* NiFe2VO6 (nickel iron vanadium oxide) (#7): r²SCAN computed Eg^dir 0.53 eV
* CsFeSbAs (I4/mmm): r2SCAN+rVV10 largest atom-resolved magnetic moment 2.94 μB, net magnetization 0.00 T, absolute spin polarisation at the Fermi level 0.0 %, lowest energy among non-FM spin configurations, referenced to FM -361 meV per magnetic atom
* LuPdPb (F-43m): r²SCAN formation energy -0.73 eV/atom
* CoBeB (cobalt beryllium boride) (#63): r²SCAN volume 7.7 Å^3/atom